[HSEsol] GaAlRe2Si2 (P4mm): calculated band gap = 0.93 eV
[BEEF-vdW] YBa2SrTe4 (P2/m), fixed SrCa2YTe4 cell: density of states within about 0.2 eV of the Fermi level = 0.282 states/eV per atom
[WC] IrHf (P4/mmm), fixed NbIr cell: density of states within about 0.2 eV of the Fermi level = 0.794 states/eV per atom, mean Fermi velocity = 6.450 10⁵ m/s
[HSE06] Al3CuAg2Mo2 (P4mm): volume = 15.2 Å³ per atom
[AM05] Cr2NbWN4 (P3m1), +1.6% biaxial strain in the (0001) plane, other dimensions held: density of states within about 0.2 eV of the Fermi level = 0.425 states/eV per atom
[rev-vdW-DF2] Pr2GeBr2 (P-3m1): net magnetic moment = 0.80 μB per atom
[r2SCAN] Ru2B3 (P63/mmc), biaxial ε_∥ = +2%, (11-20) plane: lattice constant a = 2.944 Å, lattice constant c = 13.03 Å, density = 8.099 g/cm³, mean distance to the nearest neighbour = 2.066 Å, shortest distance from Ru to its first shell of neighbours = 2.201 Å, longest distance from Ru to its first shell of neighbours = 2.230 Å [observed: unstrained Ru2B3 (hexagonal, P63/mmc): a = 2.905, c = 12.81 Å, density 8.32 g/cm³ (theoretical density from lattice)]
[PBEsol] TiHfSr3O7 (I4mm): mean electron effective mass = 0.65 electron masses
[HSE06+D3] BiSbTe3 (R3m): calculated smallest direct gap = 0.586 eV
[GW (G₀W₀@HSE06)] Ga2Se2Te (I41md): calculated band gap = 3.19 eV
[r2SCAN] In3PtNi (P2/m): formation energy = -0.39 eV per atom
[WC] GdSH (P4/nmm), under an applied pressure of 6 GPa: net magnetic moment = 2.33 μB per atom
[LDA] In5AuY3 (P-62m): density of states within about 0.2 eV of the Fermi level = 0.460 states/eV per atom
[HSE12] Bi2VZr3Hf3 (P-62m): calculated band gap = 0.00 eV
[PBEsol] Ga2Al2ScN5 (C2) (remark: doubtful: it relaxed to a cell whose proportions differ from the given one's by over 8%): hole mass (harmonic mean over directions) = 1.730 m_e, energy relative to the Imm2 order with 40% unlike pairs = 4.338 meV/atom
[PBEsol] CuY4SeS2 (P2/m): formation energy = -1.57 eV per atom
[rVV10] C14N2H6SeO (P1): volume = 10.4 Å³ per atom
[r2SCAN] BiAg2Pd3 (Cmmm), fixed Pd3Ag2Sn cell: density of states within about 0.2 eV of the Fermi level = 0.438 states/eV per atom
[CHGNet 0.3.0 (machine-learned potential)] WCuRbO4 (I-4), biaxial ε_∥ = -3%, (001) plane: volume = 20.0 Å³ per atom
[LDA] BiIn2Ni3 (P6/mmm), ordering with P6/mmm symmetry, 33% of pairs unlike (remark: doubtful: it includes the strain energy of another functional's geometry): formation energy = -0.11 eV per atom
[PET-OMat-S (machine-learned potential)] Hf2ZrSiC4 (R3m): volume = 11.7 Å³ per atom
[HSE06] Cd2GeS4 (I-42m): volume = 25.8 Å³ per atom
[HSE06] cubic perovskite MoBaO3: bulk modulus = 202 GPa
[HSE06] SnZnNa2Se4 (I-42m): calculated band gap = 2.42 eV
[SevenNet-l3i5 (machine-learned potential)] LiSnCl3 (lithium tin trichloride) (Pm): lowest optical phonon at the zone centre (negative if imaginary) = 35.66 cm⁻¹
[PBEsol+DMFT] Ni2N (dinickel nitride) (Pbcn), fixed Mn2N cell: calculated band gap = 0.00 eV
[PBEsol] BAl3SbAs3 (P3m1): bulk modulus = 71 GPa
[AM05] BaSnZrTiO6 (P4mm): calculated smallest direct gap = 1.992 eV
[LDA] alpha-oxygen (C2/m), biaxial ε_∥ = -4.5%, (100) plane (remark: doubtful): hole mass (harmonic mean over directions) = 4.185 m_e
[PBEsol] Bi2SnGaAl (I-4m2) (remark: doubtful): energy relative to the P4/nmm order = -10.19 meV/atom
[HSE06+D3(BJ)] C10H2F4O2S (P-1): calculated smallest direct gap = 4.321 eV
[PBEsol] K6H2ClF3 (Cm): static dielectric constant = 8.0